Simulation summary

PET-OMAD-S+D3(BJ) (machine-learned potential) run on wurtzite magnesium telluride (remark: without LO-TO splitting) finished: highest Γ-point phonon frequency = 271 cm⁻¹
PET-OMAD-S (machine-learned potential) run on monoclinic BeZnCd4Se6 (Cm) (remark: without LO-TO splitting) finished: highest Γ-point phonon frequency = 452 cm⁻¹
PET-OMAD-S (machine-learned potential) run on cubic V6PtSi (Pm-3) finished: polycrystalline longitudinal sound velocity = 6.261 km s⁻¹, aggregate shear-wave velocity VS = 3.367 km s⁻¹, Debye temperature (elastic) = 476.4 K
r2SCAN+SOC run on IrPtGe (P-62m) finished: DOS near EF (about ±0.2 eV) = 0.722 states/eV per atom
SCAN+rVV10 run on VS2 (R3m), -2.4% uniaxial strain along [1-100] finished: total magnetic moment per atom = 0.32 μB/atom
r2SCAN-L run on HfTaNb (I4mm) finished: V/N = 19.5 Å3/atom
optB88-vdW run on HfZrSi2As2 (P4mm) finished: V/N = 18.3 Å3/atom
HSE06 hybrid DFT run on orthorhombic Zr2SnGeO8 (Cmmm) finished: calculated VBM–CBM gap = 3.47 eV